First-principles data

PET-OMAD-S (machine-learned potential) run on Ag-Zr-Pd compound AgZrPd2 (P63/mmc) finished: elastic constant C44 = 20.98 GPa, Poisson's ratio (Hill average) = 0.401, longitudinal speed of sound in a polycrystal = 4.467 km/s, transverse speed of sound in a polycrystal = 1.815 km/s, elastic Debye temperature = 235.7 K
PET-OMat-S (machine-learned potential) run on Hg3Zn4Te7 (mercury zinc telluride) (R3m), R3m ordering, 43% unlike pairs finished: elastic constant C44 = 15.46 GPa, Poisson's ratio (Hill average) = 0.305, longitudinal speed of sound in a polycrystal = 3.062 km/s, transverse speed of sound in a polycrystal = 1.623 km/s, elastic Debye temperature = 169.1 K
PET-OMat-S (machine-learned potential) run on Mg-Lu-Ag compound MgLuAg2 (P4/mmm) finished: elastic constant C44 = 34.55 GPa, Poisson's ratio (Hill average) = 0.330, longitudinal speed of sound in a polycrystal = 3.312 km/s, transverse speed of sound in a polycrystal = 1.667 km/s, elastic Debye temperature = 202.6 K
PET-OMat-S (machine-learned potential) run on Be2GeSiBi4 (I-4) finished: elastic constant C44 = 33.66 GPa, Poisson's ratio (Hill average) = 0.257, longitudinal speed of sound in a polycrystal = 3.409 km/s, transverse speed of sound in a polycrystal = 1.950 km/s, elastic Debye temperature = 210.9 K
PET-OMat-S (machine-learned potential) run on La-Cu-Ga compound LaCu2Ga2 (P4/nmm), same cell size and shape as LaIr2Ga2 finished: elastic constant C44 = 19.33 GPa, Poisson's ratio (Hill average) = 0.363, longitudinal speed of sound in a polycrystal = 3.758 km/s, transverse speed of sound in a polycrystal = 1.740 km/s, elastic Debye temperature = 217.5 K
PET-OMat-S (machine-learned potential) run on ZrNbPt12Sb2 (zirconium niobium platinum antimonide) (I4/mmm) finished: elastic constant C44 = 64.56 GPa, Poisson's ratio (Hill average) = 0.379, longitudinal speed of sound in a polycrystal = 3.818 km/s, transverse speed of sound in a polycrystal = 1.686 km/s, elastic Debye temperature = 221.6 K
SevenNet-0 (machine-learned potential) run on MgCdHg2Se4 (magnesium cadmium mercury selenide) (I-42m) finished: elastic constant C44 = 17.85 GPa, Poisson's ratio (Hill average) = 0.368, longitudinal speed of sound in a polycrystal = 3.186 km/s, transverse speed of sound in a polycrystal = 1.454 km/s, elastic Debye temperature = 157.5 K
PET-OMat-S (machine-learned potential) run on NiGaSe2 (P-4m2) finished: elastic constant C44 = 30.12 GPa, Poisson's ratio (Hill average) = 0.352, longitudinal speed of sound in a polycrystal = 4.027 km/s, transverse speed of sound in a polycrystal = 1.922 km/s, elastic Debye temperature = 230.7 K
PET-OMAD-S (machine-learned potential) run on MgCd4Se5 (I-4) finished: elastic constant C44 = 20.55 GPa, Poisson's ratio (Hill average) = 0.370, longitudinal speed of sound in a polycrystal = 3.613 km/s, transverse speed of sound in a polycrystal = 1.639 km/s, elastic Debye temperature = 181.7 K
PET-OMAD-S (machine-learned potential) run on ZrNbSi2Sb2 (P4mm) finished: elastic constant C44 = 94.93 GPa, Poisson's ratio (Hill average) = 0.216, longitudinal speed of sound in a polycrystal = 5.749 km/s, transverse speed of sound in a polycrystal = 3.459 km/s, elastic Debye temperature = 428.2 K
PET-OMAD-S (machine-learned potential) run on Nb2PbC (niobium lead carbide) (P63/mmc) finished: elastic constant C44 = 65.53 GPa, Poisson's ratio (Hill average) = 0.300, longitudinal speed of sound in a polycrystal = 4.717 km/s, transverse speed of sound in a polycrystal = 2.523 km/s, elastic Debye temperature = 331.4 K
SevenNet-0+D3(BJ) (machine-learned potential) run on Sr3Sc4O9 (strontium scandium oxide) (R3) finished: elastic constant C44 = 45.75 GPa, Poisson's ratio (Hill average) = 0.300, longitudinal speed of sound in a polycrystal = 6.921 km/s, transverse speed of sound in a polycrystal = 3.697 km/s, elastic Debye temperature = 513.5 K
SG4 run on BeHg3S2Te2 (R3m) finished: elastic constant C44 = 11.33 GPa, Poisson's ratio (Hill average) = 0.368, longitudinal speed of sound in a polycrystal = 3.153 km/s, transverse speed of sound in a polycrystal = 1.439 km/s, elastic Debye temperature = 161.8 K
PET-OMat-S (machine-learned potential) run on Ti-Ni-Al compound TiNiAl (P63/mmc), same cell size and shape as TiPdAl finished: elastic constant C44 = 21.62 GPa, Poisson's ratio (Hill average) = 0.328, longitudinal speed of sound in a polycrystal = 5.078 km/s, transverse speed of sound in a polycrystal = 2.569 km/s, elastic Debye temperature = 344.2 K
PET-OMat-S (machine-learned potential) run on YMn2O6 (yttrium manganese oxide) (P-31m) finished: elastic constant C44 = 71.13 GPa, Poisson's ratio (Hill average) = 0.320, longitudinal speed of sound in a polycrystal = 6.912 km/s, transverse speed of sound in a polycrystal = 3.555 km/s, elastic Debye temperature = 522.3 K
MACE-MPA-0 (machine-learned potential) run on Al-Ni-Cu compound Al2NiCu2 (I4/mmm) finished: elastic constant C44 = 107.4 GPa, Poisson's ratio (Hill average) = 0.339
DFT-r2SCAN run on Rh-Ni-Al compound RhNiAl (P3m1) (remark: doubtful) finished: elastic constant C44 = 82.45 GPa, Poisson's ratio (Hill average) = 0.278, longitudinal speed of sound in a polycrystal = 6.106 km/s, transverse speed of sound in a polycrystal = 3.386 km/s, elastic Debye temperature = 476.1 K
MACE-MPA-0 (machine-learned potential) run on VSi4C5 (R3m) finished: elastic constant C44 = 84.32 GPa, Poisson's ratio (Hill average) = 0.264, longitudinal speed of sound in a polycrystal = 10.09 km/s, transverse speed of sound in a polycrystal = 5.710 km/s, elastic Debye temperature = 855.8 K
PET-OMat-S (machine-learned potential) run on Rh5AgP (P4/mmm) finished: elastic constant C44 = 69.80 GPa, Poisson's ratio (Hill average) = 0.326, longitudinal speed of sound in a polycrystal = 5.340 km/s, transverse speed of sound in a polycrystal = 2.715 km/s, elastic Debye temperature = 370.3 K
PET-OMat-S (machine-learned potential) run on HfCo2P2 (P-3m1) finished: elastic constant C44 = 98.41 GPa, Poisson's ratio (Hill average) = 0.312, longitudinal speed of sound in a polycrystal = 5.700 km/s, transverse speed of sound in a polycrystal = 2.977 km/s, elastic Debye temperature = 412.4 K
EAM (force field) run on Co4Pd3Ni3 (P3m1) finished: elastic constant C44 = 47.84 GPa, Poisson's ratio (Hill average) = 0.344, longitudinal speed of sound in a polycrystal = 4.895 km/s, transverse speed of sound in a polycrystal = 2.387 km/s, elastic Debye temperature = 344.9 K
MACE-MPA-0+D3(BJ) (machine-learned potential) run on Cs3ClBr2 (P-3m1) finished: elastic constant C44 = 9.30 GPa, Poisson's ratio (Hill average) = 0.329, longitudinal speed of sound in a polycrystal = 2.392 km/s, transverse speed of sound in a polycrystal = 1.208 km/s, elastic Debye temperature = 113.1 K
SevenNet-0 (machine-learned potential) run on Mo-Ru compound Mo8Ru (I4/mmm) finished: elastic constant C44 = 24.55 GPa, Poisson's ratio (Hill average) = 0.450, longitudinal speed of sound in a polycrystal = 5.356 km/s, transverse speed of sound in a polycrystal = 1.620 km/s, elastic Debye temperature = 219.5 K
DFT-r2SCAN run on Na-Zn compound Na3Zn (Fm-3m) finished: elastic constant C44 = 9.64 GPa, Poisson's ratio (Hill average) = 0.360